[DFT-PBEsol] HfCuF6 [R-3]: electronic density of states near the Fermi level (within about 0.2 eV) = 0.529 states/eV per atom, spin polarisation in the vicinity of the Fermi level = -100 %, largest local magnetic moment (spin contribution) = 0.779 μB
[MS-PBEl] Mo2Co5Ir [Amm2]: electronic density of states near the Fermi level (within about 0.2 eV) = 0.601 states/eV per atom, spin polarisation in the vicinity of the Fermi level = 20.46 %, largest local magnetic moment (spin contribution) = 1.082 μB
[AM05] CoRhIrV [Pmmm], at 4 GPa: electronic density of states near the Fermi level (within about 0.2 eV) = 0.607 states/eV per atom, Fermi-surface average of vF = 4.175 10⁵ m/s
[DFT (LDA)] Cu2Ir2Ru3 [R-3m]: electronic density of states near the Fermi level (within about 0.2 eV) = 0.868 states/eV per atom
[v2-sregTM] Pt2VSSe5 [Cm]: electronic density of states near the Fermi level (within about 0.2 eV) = 0.190 states/eV per atom, spin polarisation in the vicinity of the Fermi level = 56.49 %, largest local magnetic moment (spin contribution) = 1.197 μB
[DFT (LDA)] RuCr3Mn2Ta2 [Pmmm], using the Mn2V2Cr3Ru cell parameters: electronic density of states near the Fermi level (within about 0.2 eV) = 0.910 states/eV per atom, spin polarisation in the vicinity of the Fermi level = 28.74 %, largest local magnetic moment (spin contribution) = 1.806 μB
[DFT-HSE06] SrRu2Ga5 [Immm]: electronic density of states near the Fermi level (within about 0.2 eV) = 0.410 states/eV per atom
[AM05] Al2Pt2LaAg [P-3m1], using the MgLaPt2Al2 cell parameters: electronic density of states near the Fermi level (within about 0.2 eV) = 0.541 states/eV per atom
[SCAN] Mg2NiCd [Fm-3m], on the lattice of Mg2NiCu: electronic density of states near the Fermi level (within about 0.2 eV) = 0.332 states/eV per atom, Fermi-surface average of vF = 9.395 10⁵ m/s, largest local magnetic moment (spin contribution) = 0.000 μB
[DFT-r2SCAN] Ag2SrSi2 [I4/mmm], +2% equibiaxial strain in (001), other strain components zero: electronic density of states near the Fermi level (within about 0.2 eV) = 0.306 states/eV per atom, total energy per atom referenced to zero strain = 7.863 meV/atom, average in-plane stress (tensile positive) = 3.041 GPa
[DFT-r2SCAN] TeSe [P63/mmc]: electronic density of states near the Fermi level (within about 0.2 eV) = 0.561 states/eV per atom, Fermi-surface average of vF = 6.855 10⁵ m/s, relative energy E_rel (reference: P1 structure) = 280.0 meV/atom
[PBEsol+SOC] Ti2Ir6B [Fm-3m]: electronic density of states near the Fermi level (within about 0.2 eV) = 0.368 states/eV per atom
[DFT-r2SCAN] Co2VSi3 [R3m], [0001] axis strained uniaxially by +1.5%: electronic density of states near the Fermi level (within about 0.2 eV) = 0.369 states/eV per atom
[DFT-PBEsol] Y3Au2Mg3 [P-62m]: electronic density of states near the Fermi level (within about 0.2 eV) = 0.844 states/eV per atom
[DFT-r2SCAN] ScRuZn5 [P4/mmm], +2.4% biaxial strain in the (001) plane, other dimensions held: electronic density of states near the Fermi level (within about 0.2 eV) = 0.580 states/eV per atom, total energy per atom referenced to zero strain = 10.90 meV/atom, average in-plane stress (tensile positive) = 4.120 GPa
[r2SCAN+rVV10] CdSiN2 [P-6m2]: electronic density of states near the Fermi level (within about 0.2 eV) = 0.480 states/eV per atom, Fermi-surface average of vF = 3.974 10⁵ m/s
[DFT-r2SCAN] lanthanum diselenide [P4/nmm]: electronic density of states near the Fermi level (within about 0.2 eV) = 0.155 states/eV per atom
[DFT-r2SCAN] Ga6AuCa [P4/mmm], at 5 GPa: electronic density of states near the Fermi level (within about 0.2 eV) = 0.220 states/eV per atom
[DFT-r2SCAN] In2GaPBi2 [I-4m2], +3.6% shear strain between [001] and [110]: electronic density of states near the Fermi level (within about 0.2 eV) = 0.042 states/eV per atom, total energy per atom referenced to zero strain = 3.812 meV/atom, shear stress = 1.058 GPa
[DFT-r2SCAN] GaSr3 [P4/mmm]: electronic density of states near the Fermi level (within about 0.2 eV) = 0.859 states/eV per atom, Fermi-surface average of vF = 3.704 10⁵ m/s
[vdW-DF-cx] AuFeTi4 [P4/mmm]: electronic density of states near the Fermi level (within about 0.2 eV) = 0.618 states/eV per atom
[DFT-r2SCAN] Cu5Au [P-62m]: electronic density of states near the Fermi level (within about 0.2 eV) = 0.299 states/eV per atom
[MS-PBEl] trigonal BaSi2 [P-3m1], -1% uniaxial strain along [1-100]: electronic density of states near the Fermi level (within about 0.2 eV) = 0.250 states/eV per atom, Fermi-surface average of vF = 5.617 10⁵ m/s, total energy per atom referenced to zero strain = 0.793 meV/atom, σ (uniaxial, tension positive) = -0.956 GPa
[DFT-HSE06] Pd2NiSi4 [C2/m], -1.6% uniaxial strain along [100]: electronic density of states near the Fermi level (within about 0.2 eV) = 0.266 states/eV per atom, total energy per atom referenced to zero strain = 1.206 meV/atom, σ (uniaxial, tension positive) = -1.607 GPa
[rev-vdW-DF2] ScBN2 [Aem2]: electronic density of states near the Fermi level (within about 0.2 eV) = 0.050 states/eV per atom
[DFT-HSE06] InZnLa [P6_3mc]: electronic density of states near the Fermi level (within about 0.2 eV) = 0.112 states/eV per atom
[OFR2] Sn2Cu3Pd4 [C2/m]: electronic density of states near the Fermi level (within about 0.2 eV) = 0.285 states/eV per atom
[PBEsol+SOC] BaLuCuAlO5 [P4mm]: electronic density of states near the Fermi level (within about 0.2 eV) = 0.083 states/eV per atom
[BEEF-vdW] AlCo5 [P4/mmm]: electronic density of states near the Fermi level (within about 0.2 eV) = 1.065 states/eV per atom, spin polarisation in the vicinity of the Fermi level = -68.32 %, largest local magnetic moment (spin contribution) = 1.704 μB
[optB88-vdW] ZrTi3Co2Ge2 [Pm]: electronic density of states near the Fermi level (within about 0.2 eV) = 0.874 states/eV per atom
[DFT-r2SCAN] Cu3NiPt2 [C2/m]: electronic density of states near the Fermi level (within about 0.2 eV) = 0.556 states/eV per atom, VRH shear modulus G = 76.00 GPa, VRH-averaged elastic modulus E = 203.4 GPa, isotropic Poisson ratio (VRH) = 0.338, longitudinal wave velocity of the polycrystalline aggregate = 4.728 km/s, vt (polycrystal) = 2.337 km/s
[GAM] GaSb2Se [R3m]: electronic density of states near the Fermi level (within about 0.2 eV) = 0.414 states/eV per atom, Fermi-surface average of vF = 5.285 10⁵ m/s